Simulation summary

## hafnium tin platinum selenide (Hf₂Sn₂PtSe₁₀) (space group Cm, no. 8), 2D slab, 1 layer thick
HSE results
ionization potential: 6.19 eV

## (101) intermetallic ZrTiPd surface (space group P4/mmm, no. 123), 12.2 Å thick
r2SCAN+D3(BJ)-ATM results
density of states within about 0.2 eV of the Fermi level: 0.898 states/eV per atom

## Bi₂OS₂ (space group Cmme, no. 67), Te_{S} (4-fold site), 1-in-12 replacement
r2SCAN+D3(BJ) results
lattice constant a: 5.606 Å
lattice constant b: 5.622 Å
lattice constant c: 14.18 Å
change in volume per atom: 3.221 %

## intermetallic NbIr (space group P4/mmm, no. 123), Sn_{Ir}, 1-in-16 replacement
HSE results
density of states within about 0.4 eV of the Fermi level: 0.571 states/eV per atom

## Nb4Mo3Ru2 (space group P-3m1), (10-10) surface, 7.7 Å film
PET-OMat-S (machine-learned potential) results
surface energy: 2.57 J/m2

## MgIr2In (space group P4/mmm), neutral Mg-on-Ir antisite, 32-atom cell, from the pure elements
HSE results
remark: doubtful: it includes the strain energy of another functional's geometry
formation energy: 0.19 eV

## ScAlO₃ perovskite (space group Pnma, no. 62), Cd_{Sc}, 1-in-8 replacement
MACE-MPA-0 (machine-learned potential) results
substitution energy: 7.31 eV

## RbGeO6I (space group P312), neutral Ar interstitial, 27-atom cell, from the pure elements
GGA-PBEsol results
formation energy: 1.09 eV

## Ag2FeSiS4 (space group Pc)
HSE results
calculated widest gap near the Fermi level: 2.604 eV
calculated gap between filled and empty levels: 2.604 eV
largest spin moment on one atom: 3.542 μB

## intermetallic Ru₃Ga₂Al, (010) slab, ≈13-Å-thick layer, film plane {110} in the underlying cubic frame, outermost Ga exchanged for In
GGA-PBEsol results
density of states within about 0.2 eV of the Fermi level: 0.968 states/eV per atom

## gallium aluminum arsenide (GaAl₂As₃) (space group Pm, no. 6)
r²SCAN results
lattice constant a: 6.946 Å
lattice constant b: 4.015 Å
lattice constant c: 9.825 Å

## Ca₃Al₃Si₂SbO₁₄ (space group P321, no. 150), N_{O} (next to 1 Al and 1 Si), 1-in-42 replacement
HSE12 results
calculated widest gap near the Fermi level: 3.748 eV
calculated gap between filled and empty levels: 3.748 eV
net spin moment of the cell: 1 μB
largest spin moment on one atom: 0.564 μB